{"compound": "Al(111) on Al2O3(01−12) (corundum structure)", "method": "r2SCAN+rVV10", "spacing [Å]": 2.00}
{"compound": "Tl(0001) coating on bixbyite-type In2O3(110)", "method": "r2SCAN+rVV10 with HSE06 band edges", "electron barrier [eV]": -0.110}